Simulation summary

HgGaSe2 (#140) was studied in r²SCAN, where its lattice constant a equals 8.046 Å, its c equals 6.120 Å, its density equals 7.180 g/cm3, its average nearest-neighbor distance equals 2.581 Å, its shortest Hg–X distance (X in the first shell) equals 3.060 Å and its distance from mercury to the furthest atom in its first coordination sphere equals 3.372 Å.

BiAt3 (R-3) was studied in r2SCAN+D3(BJ), where its harmonic average of the effective mass of holes over crystal directions equals 0.899 m_0, its modulus of rigidity (Hill average) equals 6.64 GPa, its VRH Young's modulus equals 16.76 GPa, its elastic tensor component C11 equals 23.91 GPa and its elastic tensor component C12 equals 7.48 GPa.

Al3Ga4N4P3 (#44) (uniaxial [010] strain of +4.5%, laterally clamped) was studied in r2SCAN+rVV10 (remark: doubtful: the gap is so narrow that the bands may be crossed or inverted), where its computed Eg^dir equals 0.132 eV.

Pt2CoNiAl6 (#6) (under biaxial strain of +1.5% in the (001) plane) was studied in PBEsol, where its V/N equals 15 Å³/atom.

Within r²SCAN, KCrOsO6 (#149) is found to have a photon energy at which the absorption coefficient reaches 10 μm⁻¹ of 0.659 eV, an optical reflectivity at a wavelength of 589 nm of 18.30 %, a refractive index n (λ = 589 nm) of 2.457, a k (589 nm) of 0.280, a refractive index n (λ = 193 nm) of 1.537 and a k (193 nm) of 0.932.

MgV2S4 (Fd-3m) (spins parallel) was studied in PBEsol, where its maximum local spin moment equals 1.833 μ_B, its density of states within about 0.4 eV of the Fermi energy equals 0.763 states/eV per atom and its spin polarisation of the electronic states near the Fermi level equals 95.89 %.

KSrCO3F (#187) (-3% biaxial (0001) strain at constant perpendicular cell length) was studied in WC, where its energy difference ΔE with respect to the unstrained lattice equals 12.46 meV per atom and its mean in-plane stress σ∥ (positive = tensile) equals -4.575 GPa.

Within PBEsol, BaHOI (P63mc) is found to have a V/N of 25 Å³/atom.